Crystal & Case & Method & Remark & log10 r (r in s⁻¹ per free site), from the gas phase at 1 Torr and 400 °C & log10 r (r in s⁻¹ per free site), from the gas phase at 1 Torr and 600 °C & log10 r (r in s⁻¹ per free site), from the gas phase at 1 Torr and 800 °C & log10 r (r in s⁻¹ per free site), from the gas phase at 1 Torr and 1000 °C & lg(k/s⁻¹), adsorbed state → TS, at 400 °C & lg(k/s⁻¹), adsorbed state → TS, at 600 °C \\
\hline
Si(001)-2x1:Cl & reaction SiCl2(g) + Cl* → SiCl3* (insertion in a surface bond) at a surface Si atom, cell cross-section 2.36 nm² parallel to the surface & transition-state theory on r2SCAN+rVV10 & not checked against measurements & 0.2 & 0.5 & 0.7 & 0.9 & 9.1 & 9.6 \\